Calculated properties

With rVV10, we obtain for Pt3AgCu4 in Pmm2, no. 25 a near-Fermi-level density of states (DOS, window half-width ≈ 0.2 eV) of 0.495 states/eV per atom.

Calculations on La2Mn3ZnSi4 in P-4m2 (no spin) with rev-vdW-DF2 yield a near-Fermi-level density of states (DOS, window half-width ≈ 0.2 eV) of 1.132 states/eV per atom.

With N12, we obtain for TiNiGe in P-62m, no. 189 (5 GPa) a near-Fermi-level density of states (DOS, window half-width ≈ 0.2 eV) of 0.637 states/eV per atom.

With r2SCAN, we obtain for Pb2Ge3 in R3m, no. 160 (same cell size and shape as Sn2Ge3) a near-Fermi-level density of states (DOS, window half-width ≈ 0.2 eV) of 0.103 states/eV per atom.

With HSE06, we obtain for Mn6GaGe in P4/mmm, no. 123 (ε_biax = -2% in the (100) plane) a near-Fermi-level density of states (DOS, window half-width ≈ 0.2 eV) of 0.339 states/eV per atom, a near-EF spin polarization of 18.71 % and a highest spin magnetic moment among all atomic sites of 4.483 μ_B.

With HSEsol, we obtain for Au2CoSn in P4/mmm, no. 123 (remark: doubtful: the run may have ended in a false, metastable or unconverged electronic or spin state) a near-Fermi-level density of states (DOS, window half-width ≈ 0.2 eV) of 0.405 states/eV per atom, a near-EF spin polarization of -48.24 % and a highest spin magnetic moment among all atomic sites of 2.300 μ_B.

With LDA+U, we obtain for V6O in P-31m, no. 162 (same cell size and shape as Fe6O) a near-Fermi-level density of states (DOS, window half-width ≈ 0.2 eV) of 1.317 states/eV per atom.

With MS-B86bl, we obtain for Bi3Se4 in R-3m (at 2 GPa) a near-Fermi-level density of states (DOS, window half-width ≈ 0.2 eV) of 0.387 states/eV per atom.

With PBEsol, we obtain for hcp Cu in P63/mmc, no. 194 a near-Fermi-level density of states (DOS, window half-width ≈ 0.2 eV) of 0.324 states/eV per atom and a Fermi velocity averaged over the Fermi surface of 9.607 10⁵ m/s.

With revTPSS, we obtain for Mg2Y3 in P4/mmm, no. 123 (1.5 GPa) a near-Fermi-level density of states (DOS, window half-width ≈ 0.2 eV) of 1.308 states/eV per atom.

With PBEsol, we obtain for Sr4Al5Zn in Amm2, no. 38 (remark: doubtful: it relaxed to a cell whose proportions differ from the given one's by over 8%) a near-Fermi-level density of states (DOS, window half-width ≈ 0.2 eV) of 0.657 states/eV per atom.

With r2SCAN, we obtain for Ru2Si in Fm-3m, no. 225 a near-Fermi-level density of states (DOS, window half-width ≈ 0.2 eV) of 1.054 states/eV per atom and a Fermi velocity averaged over the Fermi surface of 5.140 10⁵ m/s.

With r2SCAN, we obtain for rock-salt InAs in Fm-3m, no. 225 (same cell size and shape as InP) a near-Fermi-level density of states (DOS, window half-width ≈ 0.2 eV) of 0.472 states/eV per atom, a Fermi velocity averaged over the Fermi surface of 8.505 10⁵ m/s, a G_Hill of 42.39 GPa, a Young's modulus (Voigt–Reuss–Hill average) of 113.2 GPa, an elastic modulus C11 of 232.4 GPa and an elastic modulus C12 of 55.74 GPa. When unstrained InAs (F-43m) is measured, the shear modulus is 30.5 GPa (isotropic average) and the Young's modulus is 74 GPa.

With MS-B86bl, we obtain for β-Nb2C in P-31m (-3% uniaxial strain along [11-20]) a near-Fermi-level density of states (DOS, window half-width ≈ 0.2 eV) of 0.427 states/eV per atom.

With PBEsol+SOC, we obtain for MgCrH6 in R-3 a near-Fermi-level density of states (DOS, window half-width ≈ 0.2 eV) of 0.110 states/eV per atom, a highest spin magnetic moment among all atomic sites of 2.196 μ_B and a largest orbital moment magnitude on any atom of 0.009 μ_B.

Calculations on La2Ni4CoSi3 in P-4m2 with PBEsol yield a near-Fermi-level density of states (DOS, window half-width ≈ 0.2 eV) of 0.909 states/eV per atom, a near-EF spin polarization of -22.35 % and a highest spin magnetic moment among all atomic sites of 1.572 μ_B.

Calculations on Ba2SnPbO6 in P4/mmm with r²SCAN+rVV10 yield a near-Fermi-level density of states (DOS, window half-width ≈ 0.2 eV) of 0.049 states/eV per atom.

Calculations on NiAgCuAl in Pmmm, no. 47 (ε_biax = +2% in the (001) plane) with PBEsol yield a near-Fermi-level density of states (DOS, window half-width ≈ 0.2 eV) of 0.430 states/eV per atom, a Fermi velocity averaged over the Fermi surface of 5.830 10⁵ m/s and a mean in-plane stress σ∥ (positive = tensile) of 3.599 GPa.

Calculations on V5Ru3 in P4/mmm, no. 123 (+2.25% biaxial (001) strain at constant perpendicular cell length) with rVV10 yield a near-Fermi-level density of states (DOS, window half-width ≈ 0.2 eV) of 1.232 states/eV per atom, an E_strained − E_unstrained of 22.10 meV/atom and a mean in-plane stress σ∥ (positive = tensile) of 10.88 GPa.

Calculations on Ti2MoGe6 in C222, no. 21 (ε_biax = +1% in the (001) plane) with r²SCAN+SOC yield a near-Fermi-level density of states (DOS, window half-width ≈ 0.2 eV) of 0.311 states/eV per atom, an E_strained − E_unstrained of 2.944 meV/atom and a mean in-plane stress σ∥ (positive = tensile) of 2.952 GPa.

With PBEsol, we obtain for NbNi2Rh3Al2 in P3m1, no. 156 (same cell size and shape as NbNi2Cu3Al2) a near-Fermi-level density of states (DOS, window half-width ≈ 0.2 eV) of 0.714 states/eV per atom.

Calculations on Pd3In in Pm-3m, no. 221 (uniaxially strained by +1.6% along [111]) with MS2 yield a near-Fermi-level density of states (DOS, window half-width ≈ 0.2 eV) of 0.812 states/eV per atom, a Fermi velocity averaged over the Fermi surface of 3.640 10⁵ m/s, an E_strained − E_unstrained of 2.370 meV/atom and a longitudinal stress in uniaxial tension (+) or compression (−) of 3.030 GPa.

With v2-sregTM, we obtain for Y2NiPdGa in Imm2, no. 44 a near-Fermi-level density of states (DOS, window half-width ≈ 0.2 eV) of 0.667 states/eV per atom.

Calculations on Ti2PtTe6 in C2/m (at 6 GPa) with r²SCAN+D3(BJ) yield a near-Fermi-level density of states (DOS, window half-width ≈ 0.2 eV) of 0.511 states/eV per atom.